Calculated properties

With HSE, we obtain for a single O2 molecule in an interstitial position in low-density (5.24 g/cm³) amorphous InGaZnO4 (site bordering a void, geometry at charge 0: spin-triplet O2, both O atoms without metal bonds) (remark: a learned potential made the glass; not checked against measurements, and a related check on crystals missed; one site in one model; includes a lasting rearrangement of the glass) an effective U of the defect of 0.36 eV.